When Ag7Ge2Cl11 (No. 12) is calculated with r²SCAN, the energy of formation is -0.68 eV per atom.
When CsPdAgAs2 (No. 11) is calculated with r²SCAN, the energy of formation is -0.27 eV per atom.
We ran r²SCAN on TiMnP (Pnma) and found that its energy of formation is -1.06 eV per atom.
We ran r²SCAN on ZrTiC2 (Fd-3m) and found that its energy of formation is -0.93 eV per atom.
When Fe3VO6 (No. 33) is calculated with r2SCAN+U+rVV10, the energy of formation is -1.89 eV per atom.
When ordered Hf0.5Ti0.5MnAl (No. 44) is calculated with r²SCAN, the energy of formation is -0.36 eV per atom.
We ran HSEsol on Rb2CuRhCl6 (No. 15) and found that its energy of formation is -1.37 eV per atom.
When Ba2AcTaO6 (No. 87) is calculated with r²SCAN, the energy of formation is -3.32 eV per atom.
When Sr2GdRuO6 (No. 87) is calculated with r²SCAN, the energy of formation is -2.67 eV per atom.
When LiScS2 (No. 166) is calculated with r²SCAN, the energy of formation is -2.03 eV per atom.
We ran GGA-PBE on LiScSi (F-43m) and found that its energy of formation is -0.39 eV per atom.
We ran r2SCAN+rVV10 on NaHg3O3I (No. 148) and found that its energy of formation is -0.60 eV per atom.